| Compound | Space group | Method | Mean Bader basin volume V_Bader of Mg [Å^3] | Mean Bader basin volume V_Bader of Fe [Å^3] | Mean Bader basin volume V_Bader of Rh [Å^3] |
|---|---|---|---|---|---|
| tetragonal MgFeRh14 | P4/mmm | DFT-r2SCAN | 4.8 | 10.2 | 14.7 |